{"compound": "tetragonal SrHI", "space_group": "P4/nmm", "system": "gap: HSE06, wavelength: 532, thickness: 500", "method": "DFT-r2SCAN", "calculated Kane energy E_P of the lowest direct interband transition [eV]": 0.00}
{"compound": "BiSBr", "space_group": "C2/m", "method": "r2SCAN+rVV10", "calculated Kane energy E_P of the lowest direct interband transition [eV]": 0.00, "calculated energy of the absorption threshold above the fundamental gap [eV]": 0.49}
{"compound": "orthorhombic BiSeBr", "space_group": "Pnma", "method": "r2SCAN+rVV10", "calculated Kane energy E_P of the lowest direct interband transition [eV]": 0.80, "calculated energy of the absorption threshold above the fundamental gap [eV]": 0.15}
{"compound": "orthorhombic WOCl3", "space_group": "Imm2", "method": "r2SCAN+D4", "calculated Kane energy E_P of the lowest direct interband transition [eV]": 0.01}